{"formula": "PbAlAsSe", "sg": "#123", "xc": "DFT (PBE)", "ΔHf [eV atom⁻¹]": -0.17}
{"formula": "Sn2GeSi", "sg": "#115", "case": "at p = 4.5 GPa", "xc": "GFN1-xTB (tight binding)", "atomic volume [Å³/atom]": 26.3}